Simulation summary

* GdP, (001)-oriented film, roughly 8 Å in thickness, outermost Gd sites occupied by Y: DFT (PBEsol) density of states N(E) averaged over approximately EF ± 0.2 eV 0.089 states/eV per atom, electron spin polarization in an energy window around EF 23.39 %, largest single-site spin moment (m_max) 6.796 μ_B
* Cs3InF4 (R3m): hybrid DFT (HSE06) theoretical electronic band gap 4.08 eV
* Ca3Ni7Si2 (R-3m): DFT (r2SCAN) θD from the mean sound velocity 411.0 K
* antiperovskite Ba3SnO, H replacing O, 1 out of 8: hybrid DFT (HSE06) total spin magnetic moment of the cell 2.999 μ_B, largest single-site spin moment (m_max) 0.162 μ_B
* Cu2HfSe2S (P21/m): DFT (PBEsol) mean atomic volume 19.3 Å^3/atom
* AgCN4H4 (P-1), Pt replacing Ag, 1 out of 4: r2SCAN+D3(BJ) substitution energy E_sub 1.43 eV
* Nb2GaC MAX phase (P63/mmc), Sn replacing Ga, 1 out of 8: DFT (PBEsol) density of states N(E) averaged over approximately EF ± 0.4 eV 0.411 states/eV per atom
* K2Na2ThO4 (C2/m), (001) slab, d_slab = 21.3 Å: DFT (PBEsol) VBM depth below vacuum 2.70 eV